First-principles data

the GeSi7Ti4 (010) surface (P-1, no. 2) (terminated by GeSi3 over 4 Ti) was studied in r2SCAN, where its work function equals 4.18 eV.
Within r2SCAN, the (221) surface plane of yttrium boride (YB4) (P4/mbm, no. 127) (terminated by Y over 4 B) is found to have a work function of 3.81 eV. Experiment gives YB4 (phase not stated) a work function of 3.2 eV (1530 to 1890 K, Richardson value, powder cathode on Ta after conditioning, thermionic emission).
Within r2SCAN, the (011) surface plane of calcium palladium phosphide (CaPd3P) (Aea2, no. 41) (terminated by half a plane of Pd over Pd and P) is found to have a work function of 4.22 eV.
Within r2SCAN, the (111) surface plane of Co7Ga intermetallic (Fm-3m, no. 225) (terminated by Co3Ga over 4 Co) is found to have a work function of 4.69 eV.
Within r2SCAN, the (100) surface plane of Zr6AuBi intermetallic (Pm-3, no. 200) (terminated by Zr over Zr2Au) is found to have a work function of 3.37 eV.
Within r2SCAN, the (001) surface plane of barium platinum sulfide (BaPt2S3) (P41212, no. 92) (terminated by S (out of BaS3) over 2 Pt) is found to have a work function of 5.35 eV.
Within r2SCAN, the hexagonal B2Re (10-10) surface (terminated by B2Re over B2Re) is found to have a work function of 4.74 eV.
Within r2SCAN, the (103) surface plane of Sc2Mg2Ag intermetallic (I4/mmm, no. 139) (terminated by Sc over Mg) is found to have a work function of 3.60 eV.
Within r2SCAN, the (101) surface of Ba5InGa2 (I4/mcm) (ending in Ba over In) is found to have a work function of 2.42 eV.
the CHfNZr (10-11) surface (R3m, no. 160) (terminated by half a plane of Zr over N) was studied in r2SCAN, where its work function equals 2.68 eV.
The (0001) surface of BiSb2Te4 (R-3m) (ending in Te over Sb) was studied in r2SCAN+rVV10, where its work function equals 4.38 eV.
Within r2SCAN, the (100) surface plane of TmNi4Cd intermetallic (F-43m, no. 216) (terminated by half a plane of Cd over 2 Ni) is found to have a work function of 4.36 eV.
The (111) surface plane of scandium ruthenium carbide (ScRu3C) (Pm-3m, no. 221) (terminated by ScRu3 over C) was studied in r2SCAN, where its work function equals 4.54 eV.
Within r2SCAN, the (001) surface plane of FeCo3Ga4 intermetallic (P4/mmm, no. 123) (terminated by Ga over Co, Ga, Co, Ga and Co) is found to have a work function of 4.12 eV.
Within r2SCAN, the (01-12) surface of Zr3Ru4In (R-3m) (ending in 2 Ru over 2 Zr) is found to have a work function of 3.84 eV.
Within r2SCAN, the (111) surface of AlCr2Se4 (Fd-3m) (ending in Al over 3 Se) is found to have a work function of 5.06 eV.